r2SCAN+rVV10 with HSE06 band edges predicts that an In antisite on the Si site (InSi) in Li₂In₂SiSe₆ [Cc, #9] has a number of unpaired spins in charge state +1 of 0.00, a number of unpaired spins in charge state 0 of 1 and a number of unpaired spins in charge state -1 of 0.00.

r²SCAN predicts that the (0001) AgCu₃O₂ surface [R3̄m, #166] (O termination above AgCu₃, from the bulk band edges) has an E_vac − E_VBM of 5.13 eV.

r²SCAN predicts that the Al-H pair (Al_{Mg}–Hᵢ) in MgO has an E(0/+2) - E_VBM of 3.51 eV.

r²SCAN gives a neutral Eu monovacancy (VEu) in EuMgSi [Pnma, #62] (Eu-rich) a ΔEf of 2.45 eV.

HSE predicts that H in an interstitial position (Hᵢ) in wurtzite GaP [P6₃mc, #186] has an E(−1/+1) - E_VBM of 1.15 eV and an E_CBM - E(−1/+1) of 1.01 eV.

r2SCAN with HSE06 band edges predicts that S vacancy in Dy2OS2 [Pnma] (site 4c at 0.4 0.25 0.01) (remark: further charges may be stable; 4f levels left out) has an E(+1/+2) - E_VBM of 2.02 eV, an E_CBM - E(+1/+2) of 1.11 eV, an E(0/+1) - E_VBM of 2.74 eV and an E_CBM - E(0/+1) of 0.39 eV.

r2SCAN with HSE06 band edges gives a Be monovacancy (VBe) in chalcopyrite BeSiN₂ (in the growth that favours it most) a formation energy (EF = Eg/2) of 4.76 eV.

r2SCAN+rVV10 gives SrRuB [P4/nmm] a minimum ruthenium–boron bond distance d_min of 2.10 Å and a minimum strontium–boron bond distance d_min of 3.05 Å.